DFT results

| formula | symmetry | system | functional | remark | result |
|---|---|---|---|---|---|
| 4H-SiC | P63mc | Ru on Si's site, 4H polytype, hexagonal (h) Si site, neutral, 1e20 defects/cm³, averaged over directions | PBEsol (partly with r2SCAN force constants) + T-matrix and Boltzmann transport | the same calculation in r2SCAN missed its lab check; from a small supercell, whose images affect the defect strongly | κ_lat at 300 K with the defects modeled as pure mass disorder 175 W m⁻¹ K⁻¹; phonon thermal conductivity at 300 K with defect-induced force-constant changes but no mass difference 287 W m⁻¹ K⁻¹ |
| cubic diamond (C) | - | I substitutional, defect charge +1, carrier-phonon scattering not included | r2SCAN + T-matrix and Boltzmann transport | this method missed its lab check on dopants that give free carriers | κL at 300 K with 1 × 10¹⁷ defects/cm³ 2300 W m⁻¹ K⁻¹; lattice thermal conductivity κL (300 K, 1e18 defects/cm³) 2070 W m⁻¹ K⁻¹; lattice heat conductivity for 1 × 10¹⁹ defects per cubic centimeter at 300 K 1230 W m⁻¹ K⁻¹; lattice thermal conductivity κL (300 K, 1e20 defects/cm³) 347 W m⁻¹ K⁻¹ |
| AlN | - | substitutional S on the N site, +1 charge state, excluding phonon scattering by free carriers, isotropic average | PBEsol (partly with r2SCAN force constants) + T-matrix and Boltzmann transport | the same calculation in r2SCAN missed its lab check on dopants that give free carriers; the defect's scattering is probably a little low | κL at 300 K with 1 × 10¹⁷ defects/cm³ 312 W m⁻¹ K⁻¹; lattice thermal conductivity κL (300 K, 1e18 defects/cm³) 308 W m⁻¹ K⁻¹; lattice heat conductivity for 1 × 10¹⁹ defects per cubic centimeter at 300 K 275 W m⁻¹ K⁻¹; lattice thermal conductivity κL (300 K, 1e20 defects/cm³) 173 W m⁻¹ K⁻¹; kL (300 K, defect conc. 1e21 cm⁻³) 74.0 W m⁻¹ K⁻¹ |
| ZnInGaO4 | #160 | substitutional Sn on the Ga site, orientationally averaged, ordered configuration, 1×10²⁰ cm⁻³ defects in the +1 charge state, without scattering by free carriers | r2SCAN + T-matrix and Boltzmann transport | this method missed its lab check on dopants that give free carriers; the defect's scattering is probably a little low; the real, disordered material conducts heat much less well | phonon thermal conductivity at 300 K with defect-induced force-constant changes but no mass difference 24.1 W m⁻¹ K⁻¹ |